First-principles data

amorphous oxide with a metal composition of In:Ga:Zn = 1:4:1, Zn atom (bonded to 5 O; 2.80 Å from the defect) at interstitial H (charge -1; as H on metal; nearest metals Ga at 1.6 Å, Ga at 1.8 Å, Zn at 2.8 Å, Ga at 3.1 Å and In at 3.2 Å) by LAK on r²SCAN geometries (remark: such values missed their lab check; a learned potential made the glass; usually not the lowest form at this charge) -> ⁶⁷Zn NMR quadrupolar coupling parameter C_Q 14.9 MHz
GeSe in the amorphous state, reaction Ge-Se + HF → Ge-F + H-Se of one molecule with one Ge-Se bond, at a typical bond of length 2.4 Å, where the Ge under attack has 2 Se and 2 Ge neighbors and the departing Se has 2 Ge, at 96° to the bond by rev-vdW-DF2 on r²SCAN+rVV10 geometries (remark: the same calculation in r2SCAN+rVV10 missed its lab check on reaction energies; a learned potential made the glass; the attacked bond doesn't fully break) -> energy of the product minus that of the free molecule plus the empty glass 0.53 eV
free-standing ZrO$_{2}$ slab (parent phase: tetragonal P42/nmc, orientation: (112), cation layers: 8), indices w.r.t. 3.6×3.6×5.2 Å cell, O swapped for 2 F on both sides, 3× per side per 37 Å² by one-shot HSE06 on r²SCAN+rVV10 orbitals and geometries (remark: not checked against measurements; the bare film is only metastable; it may have no barrier to the lower form; only metastable) -> substitution energy per O replaced with 2 F, relative to the clean slab, with HF as reactant and H$_{2}$O as by-product (negative if exothermic) -2.051 eV, ionisation potential shift relative to the clean slab (measured from the bulk valence band maximum, averaged over the two faces) 2.74 eV
rock-salt PbSe (Fm-3m), interstitial As by DD-RSH-CAM (remark: a lower state may be missing; spin-orbit coupling matters here, and is left out; a charge may not be stable; this method missed its lab check) -> (+/3+) level relative to the valence band maximum 0.08 eV, (+/3+) level's depth below the conduction band minimum 0.45 eV
clean Co(0001), ordered monolayer of the phosphonic acid C10H6F17O3P (R-PO(OH)2 → RPO3* + H2, R = 1H,1H,2H,2H-perfluorodecyl), molecular coverage 3.81 nm⁻², 2 per periodic cell by optB88-vdW on rev-vdW-DF2 geometries (remark: not checked against measurements) -> ΔE$_{rxn}$ per molecule (vs uncoated surface + gas, negative if favourable) -2.63 eV
wurtzite BeO (P63mc), As on O's site, neutral, 1 unpaired electron, 1e20 defects/cm³, averaged over directions by HSE06 (partly with r²SCAN force constants) + T-matrix and Boltzmann transport (remark: the same calculation in r2SCAN missed its lab check; leaves out scattering by the defect's spin or reorientation; from a small supercell, whose images affect the defect strongly) -> phononic thermal conductivity k$_{ph}$ at 200 K 156 W/(m K), phononic thermal conductivity k$_{ph}$ at 400 K 111 W/(m K), phononic thermal conductivity k$_{ph}$ at 600 K 85.6 W/(m K)
low-density a-InGaZnO$_{4}$ (ρ = 5.24 g/cm³), hydroxyl's O at interstitial H (charge +1) by HSE06 on r²SCAN geometries (remark: such values missed their lab check; a learned potential made the glass; some sites aren't minima in HSE06; some sites include a lasting rearrangement of the glass) -> mean abs(C_Q) of ¹⁷O bonded to 1 In and 1 Ga (5 sites) 6.67 MHz, mean ¹⁷O abs(C_Q), 3 sites bonded to 3 Zn 5.81 MHz
amorphous In-Ga oxide (In:Ga = 1:1), O atom (neighbours In at 2.22 Å (which has 5 O), In at 2.24 Å (5 O), Ga at 2.24 Å (5 O), In at 2.30 Å (5 O); 2.42 Å from the defect) at an O vacancy (charge +2; the missing O was bonded to 2 In and 1 Ga; nearest metals In at 1.9 Å, In at 2.3 Å, Ga at 2.6 Å, Ga at 3.1 Å and In at 3.2 Å) by HSE06 on r²SCAN geometries (remark: such values missed their lab check; a learned potential made the glass) -> ¹⁷O C_Q -3.51 MHz, EFG asymmetry parameter η 0.69
amorphous In-Zn oxide (In:Zn = 5:1), O atom (bonded to 2 In and 2 Zn; 3.72 Å from the defect) at an O vacancy holding two H (charge +2; as one H on metal and a hydroxyl; the missing O was bonded to 3 In; nearest metals In at 2.0 Å, In at 2.1 Å, In at 2.3 Å, Zn at 3.4 Å and In at 3.6 Å) by r2SCAN meta-GGA (remark: not checked against measurements; a learned potential made the glass; without the cell's charged background, about 0.2 eV higher per unit of positive charge; with the core hole its sign may differ) -> initial-state ΔBE(O 1s) vs. the O mean in the defect-free film -0.23 eV, initial-state ΔBE(O 1s) vs. the same atom without the defect 0.24 eV
rutile SnO2 (P42/mnm), Sc on Sn's site, charge 0, spin 1/2, about Cs symmetry, nucleus: O with 2 Sn at 2.03 to 2.05 Å and 1 Sc at 2.09 Å, 2.95 Å from the atom with the most spin, mean of 2 alike by HSE06 hybrid DFT -> PAW-sphere p spin population of the atom 0.021 electrons
gallium zinc oxide (amorphous, 5 Ga per 1 Zn), O atom (neighbours Ga at 1.84 Å (which has 4 O), Ga at 1.84 Å (4 O), Zn at 2.06 Å (4 O); 2.35 Å from the defect) at an O vacancy (charge +2; the missing O was bonded to 3 Ga and 1 Zn; nearest metals Zn at 2.3 Å, Ga at 2.4 Å, Ga at 2.5 Å, Ga at 2.6 Å and Ga at 3.2 Å), spectral broadening 1 eV, measured ZnO peak used as the energy calibration standard by r²SCAN with half a core hole (remark: not checked against measurements; a learned potential made the glass; includes a lasting rearrangement of the glass) -> O K-edge XAS peak cross-section (1st of 3 peaks) 1.01 Mb, peak absorption cross section at the oxygen K edge (2nd peak out of 3) 1.45 Mb, O K-edge XAS peak height (absolute cross section, 3rd of 3 peaks) 0.50 Mb
amorphous SiO$_{2}$ bearing 2.1 O-bound trimethylsilyl (TMS) groups and 2.1 OH per square nanometer, band of the antisymmetric Si-C stretch of CH3 bonded to Si (mixed with the rock of CH3 bonded to Si; 5 modes per cell), 1.5 nm² surface cell by DFT (PBEsol) (remark: one small patch, and a learned potential made the glass) -> d$_{avg}$ of the bonds involved in the stretching mode 1.864 Å
ferroelectric orthorhombic HfO$_{2}$, Sr substituting for Hf, charge -1, spin 1/2, about C1 symmetry, nucleus: Hf with 7 O at 2.01 to 2.32 Å, 2.08 Å from the atom with the most spin by HSE06 hybrid DFT (remark: this charge is never the stable one; the electron may be partly the host's own) -> net spin within the atom's Voronoi cell -0.012 electrons, local s-channel spin population (PAW-sphere projection) -0.001 electrons, PAW-sphere p spin population of the atom -0.001 electrons, N$_{d}$↑ − N$_{d}$↓ in the atom's PAW sphere -0.011 electrons
bare Rh(111), Cl atom (bonded to 3 Rh of the surface; one of 2 alike) of the adsorbed product of the step SiH2Cl* → SiH2* + Cl* (earlier: SiH2Cl2 dissociates at its bond to Cl), coverage 1.01 per nm² by RPBE ΔSCF on r²SCAN+rVV10 geometries (remark: not checked against measurements; the product may have lower forms) -> BE(Cl 2p3/2) + Φ(adsorbate-free surface) − BE(Cl 2p3/2, Cl bonded to Si in SiH$_{2}$Cl$_{2}$ gas) -2.81 eV
clean Ir(111), ordered monolayer of the thiol C11H25NS (R-SH → RS* + ½ H2, R = 11-aminoundecyl) by r²SCAN+rVV10 on rev-vdW-DF2 geometries (remark: this kind of calculation missed its lab check) -> surface density that minimises the energy per adsorbed molecule (3.93, 4.49 and 5.24 compared) 3.93 molecules/nm²
one Cd atom on a free-standing trigonal-prismatic (1H) MoTe$_{2}$ monolayer missing one Te atom from its upper face, landing site for approach from below by r²SCAN+rVV10 -> electrons lost by Cd according to Bader charge analysis 0.05 e, site-projected moment of Cd (Hirshfeld scheme) 0.00 μ_B, total spin magnetic moment 0.0 μ_B, d$_{min}$(Cd–Te) 3.63 Å
neutral complex [Pb(CH$_{2}$N$_{5}$)$_{2}$(H$_{2}$O)$_{3}$] in water, roughly square pyramidal, singlet, ligand bound by 2 ring N; ligand, in any protonation state: 5-aminotetrazolate by ωB97M-V/SMD//B3LYP-D4 with no outer waters -> energy of the highest occupied molecular orbital -8.968 eV, LUMO energy (may be a diffuse state) 0.641 eV, solvation energy from a continuum solvent model -227.4 kJ/mol, dipole moment 23.89 D
Mo (Im-3m, No. 229), randomly placed Ru atoms on Mo sites, 12.0 defects per 100 lattice sites, static lattice, directionally averaged by r²SCAN + Kubo-Greenwood on PBEsol geometries -> electrical resistivity in the T → 0 limit 25.5 micro-ohm cm, ratio of residual resistivity ρ$_{0}$ to defect content 2.1 μΩ cm per % of sites
ordered AlSb$_{0.75}$As$_{0.25}$ (P-43m, No. 215), B substituting for Sb, ordered alloy, chemical potentials referenced to the elemental phases by HSE06 hybrid DFT (remark: not checked against measurements) -> defect formation energy with E$_{F}$ halfway between the VBM and CBM 2.49 eV, energetically most favorable charge state, Fermi level halfway between VBM and CBM -2 e, ΔE$_{f}$(q = -2) with the Fermi energy at the VBM 3.91 eV
pristine (101) facet of anatase TiO$_{2}$, surface Ti atom (bonded to 5 O, and to C of the adsorbate; 0.7 Å below the adsorbate-free surface's top heavy atom) beside intact adsorbed AlMe3, at a coverage of 0.86/nm² by HSE06 ΔSCF on r²SCAN+rVV10 geometries (remark: its lab check passed, but had no case like this; less sure, as electrons probably drifted into a level that the hole pulls down; less sure for a transition metal in a compound) -> titanium 2p3/2 core-electron binding energy shift (ΔCEBE) from the same level in the substrate -0.17 eV
amorphous In-Ga-Zn oxide (In:Ga:Zn = 3:2:1), In atom (with a share of the trapped electrons; neighbours O at 2.21, 2.29, 2.35, 2.39 and 2.44 Å; nearest metal In at 3.02 Å; 3.25 Å from the defect) at an O vacancy holding one H (charge -1; as H on metal; the missing O was bonded to 2 In, 1 Ga and 1 Zn; nearest metals Zn at 1.8 Å, Ga at 2.0 Å, In at 2.2 Å, In at 2.6 Å and In at 3.3 Å) by LAK on r²SCAN geometries (remark: such values missed their lab check, which had only other elements; a learned potential made the glass; it may ionize in a larger cell; metals trap two of the electrons, and in HSE06 such forms are almost never as stable as charge +1; includes a lasting rearrangement of the glass) -> ¹¹⁵In quadrupolar coupling constant C_Q -247 MHz, EFG asymmetry parameter η 0.74
ligand-loss step in which adsorbed Al(N(CH$_{3}$)$_{2}$)(Cp) sheds its Cp ring, which stays adsorbed, leaving Al(N(CH$_{3}$)$_{2}$)*, on the NiAl(100) surface terminated by Al by harmonic transition-state theory on rev-vdW-DF2 (remark: this method missed its lab check on barriers; the saddle is mainly another motion than the bond's breaking) -> log10 of the site-normalized backward rate constant in s⁻¹ at unit coverages, 300 °C 0.8
MgO (Fm-3m, No. 225), Al–vacancy defect pair (Al$_{\mathrm{Mg}}$–V$_{\mathrm{Mg}}$), charge +1, spin 1, about C2v symmetry, nucleus: Al with 6 O at 1.91 to 2.05 Å, part of the defect, 3.58 Å from the atom with the most spin by PBEsol on HSE06 geometries (remark: the isotropic part lacks core polarization) -> ²⁷Al isotropic hyperfine coupling constant -2.00 MHz, ²⁷Al dipolar hyperfine coupling b (A$_{∥}$ = a$_{iso}$ + 2b) 0.14 MHz
(10-10)-oriented β-Si$_{3}$N$_{4}$ with surface concentrations of 4.5 × 10¹⁴ NH$_{2}$/cm² and 4.5 × 10¹⁴ NH/cm², O atom (bonded to Si of the surface; accepting 2 H bonds from N) of reacted O2 (split into O (on Si) and H2NO (with NH2 from the slab, with no bond to the surface)), at a coverage of 0.76/nm² by HSE06 ΔSCF on r²SCAN+rVV10 geometries (remark: not checked against measurements; other products may be lower; less sure, as electrons probably drifted into a level that the hole pulls down) -> O 1s chemical shift referenced to the oxygen atom bonded to 2 H in the free H$_{2}$O molecule -6.41 eV